Calculated properties

Task: estimate the PBEsol result for a freestanding sheet of TaWSe4 (+2% in-plane uniaxial strain perpendicular to the shortest lattice vector).
Answer: E_vac − E_F 5.39 eV

Q: What does r2SCAN give for a freestanding sheet of HfSnSSe3?
A: The E_vac − E_F is 6.14 eV.

Q: What does RPBE give for a freestanding sheet of TaMoTe4?
A: The E_vac − E_F is 4.86 eV.

Q: What does PBE give for a freestanding sheet of Zr2WVSe8?
A: The E_vac − E_F is 5.01 eV.

Task: estimate the revPBE result for a freestanding sheet of TiSnS2Se2 (biaxial in-plane strain ε = +3%).
Answer: E_vac − E_F 5.93 eV

Q: What does RPBE give for a freestanding sheet of NbWS4 (biaxial in-plane strain ε = +3.6%)?
A: The E_vac − E_F is 5.89 eV.

Q: What does PBEsol give for a freestanding sheet of In2Sb2SeS2Te3 (in the Bi2Sb2SeS2Te3 lattice)?
A: The E_vac − E_F is 5.27 eV.

Q: What does PBEsol give for a freestanding sheet of Zr2SSe2Te (biaxial in-plane strain ε = +1%) (remark: doubtful)?
A: The E_vac − E_F is 5.14 eV.

Q: What does PBEsol give for a freestanding sheet of HfSnSe2Te2 (in the HfTiSe2Te2 lattice) (remark: doubtful)?
A: The E_vac − E_F is 4.78 eV.

Task: estimate the PBE result for a freestanding sheet of Ti3SnSe8 (biaxial in-plane strain ε = -2%).
Answer: E_vac − E_F 5.27 eV

Q: What does PBEsol give for a sheet of Pt3SSe2Te3 (remark: doubtful)?
A: The E_vac − E_F is 5.08 eV.

Q: What does PBE give for a sheet of Ti2SSe3 (-0.75% uniaxial strain in its plane, at right angles to a shortest lattice vector)?
A: The E_vac − E_F is 5.29 eV.

Task: estimate the r2SCAN result for a freestanding sheet of WReSe4 (biaxial in-plane strain ε = +2.4%).
Answer: E_vac − E_F 5.00 eV

Q: What does PBEsol give for a sheet of V2S3Se (+2% biaxial strain in its plane) (remark: doubtful)?
A: The E_vac − E_F is 5.73 eV.

Q: What does r2SCAN give for a sheet of GeSc2SeTe3 (remark: doubtful)?
A: The E_vac − E_F is 5.02 eV.

Task: estimate the r2SCAN result for a sheet of Si.
Answer: E_vac − E_F 4.68 eV

Q: What does WC give for a sheet of TiS2?
A: The E_vac − E_F is 5.74 eV.

Q: What does PBE give for a freestanding sheet of CrMoO6 (remark: doubtful)?
A: The E_vac − E_F is 7.20 eV.

Q: What does PBE+SOC give for a freestanding sheet of Hf3TiSe4Te4 (remark: doubtful)?
A: The E_vac − E_F is 4.82 eV.

Q: What does PBEsol give for a sheet of ReSeTe (remark: doubtful: the cell's symmetry or starting geometry may have kept it from a lower structure)?
A: The E_vac − E_F is 3.48 eV.

Q: What does PBE give for a freestanding sheet of ZnIn2S4 (uniaxial strain of +3% parallel to the shortest primitive vector, no Poisson relaxation) (remark: doubtful)?
A: The E_vac − E_F is 6.71 eV.

Q: What does PBEsol give for a sheet of VMo2S6 (on the lattice of VSn2S6)?
A: The E_vac − E_F is 5.88 eV.

Task: estimate the PBE result for a freestanding sheet of MoTe2 (+2% in-plane uniaxial strain perpendicular to the shortest lattice vector, other dimensions fixed).
Answer: E_vac − E_F 4.52 eV

Q: What does PBE give for a sheet of NbSe2?
A: The E_vac − E_F is 5.54 eV.